Simulation summary

Task: estimate the r2SCAN result for a largely disordered CrHf electrode on amorphous ZrO2, interfacial oxygen 4.5 nm⁻² (remark: a learned potential made the glass).
Answer: work function of the separated electrode 3.914 eV

Q: What does r2SCAN with HSE06 band edges give for the TaN–InGaAs2(110) interface (remark: this method failed a lab check: a barrier's change between two contacts on one III–V crystal; this method failed a lab check: a barrier's change between two nitrides or other such compounds on Si or Ge)?
A: The barrier height Φ_Bn is 0.09 eV and the barrier height Φ_Bp is 0.43 eV.

Task: estimate the HSE06 result for boron occupying germanium or silicon sites at the interface of silicon grown on (001)-oriented Si0.75Ge0.25 (2D concentration of 1.66×10¹⁴ atoms per cm²) (remark: the alloy is an ordered stand-in).
Answer: dopant energy on the Si sublattice deep inside Si0.75Ge0.25, relative to the primary interface site 0.01 eV, E_rel (replacing Si, Si0.75Ge0.25 atomic layer 3, ref. main interface site) 0.00 eV, substitutional impurity energy on the silicon site in the second atomic plane of Si0.75Ge0.25, referenced to the principal interface site 0.01 eV and ΔE vs. main interface site (Si site, Si interior) 0.11 eV

Task: estimate the r2SCAN+rVV10 with HSE06 band edges result for a bilayer with MoSi2N4 on top of ZrSeS.
Answer: conduction-band edge of MoSi2N4 above that of ZrSeS 1.328 eV